First-principles data

* rhombohedral Y$_2$CoOs$_3$ in R$\bar{3}$m, rhombohedral: DFT (r2SCAN) net magnetization 0.19 μB/atom
* La3CoSiS7 in P63: DFT (r2SCAN) bulk elastic modulus 67 GPa
* tetragonal CmTeCl in P4/nmm, tetragonal: r2SCAN+rVV10 calculated E$_g$ 0.55 eV
* monoclinic HgIr(PO$_4$)$_2$ in C2/m, monoclinic: DFT (r2SCAN) closest P–O contact distance 1.52 Å, closest Ir–O contact distance 1.98 Å, closest Hg–O contact distance 2.05 Å